ClF3 adsorbed on bare wurtzite ZnO(10-10), coverage 0.75 per nm², intact / r²SCAN+rVV10 (remark: at best metastable, as a reacted form is lower in r2SCAN+rVV10) / energy cost of deforming the surface to its adsorbed geometry 0.62 eV / adsorbate strain energy (distortion/interaction analysis) 0.79 eV / interaction energy between the deformed adsorbate and the deformed surface -3.56 eV / non-local van der Waals contribution to the adsorption energy -0.23 eV / ΔZPE_ads 0.01 eV / highest normal-mode wavenumber of the adsorbate in the harmonic approximation 595 cm^-1
amorphous InGaZnO4 with a surface OH density of 6.9 nm⁻², band of the Ga-O stretch of OH bonded to Ga (the lower in wavenumber of 2 such; one mode per cell) at the reacting site before the step O-H* + SiMe3(NMe2) → O-SiMe3* + HNMe2, A_cell = 1.2 nm² / r²SCAN+rVV10 (remark: one small patch, and a learned potential made the glass) / average length of the stretching bonds 1.824 Å / Cartesian IFC between the bonded atoms in the bond direction 16.5 eV/Å²
α-quartz GeO2 (P3121), Hf on Ge's site next to P on Ge's site, charge 0, spin 1/2, about C1 symmetry / PBEsol on HSE06 geometries (remark: this charge is never the stable one) / total spin population on the Ge atoms 0.50 electrons / total spin population on the Hf atoms 0.01 electrons / total spin population on the O atoms 0.49 electrons / total spin population on the P atoms 0.00 electrons
amorphous In-Ga-O with In:Ga = 1:2, Ga atom (bonded to 4 O; 3.16 Å from the defect) at interstitial H (charge +1; as a hydroxyl; nearest metals Ga at 2.4 Å, In at 2.6 Å, Ga at 3.1 Å, Ga at 3.2 Å and In at 3.2 Å) / r²SCAN (remark: not checked against measurements; a learned potential made the glass; includes a lasting rearrangement of the glass; without the cell's charged background, about 0.2 eV higher per unit of positive charge; with the core hole its sign may differ) / initial-state Ga 1s core-level binding energy shift relative to the Ga average in the defect-free film -0.06 eV / Ga 1s binding energy shift without final-state effects, relative to the same atom in the absence of the defect 0.10 eV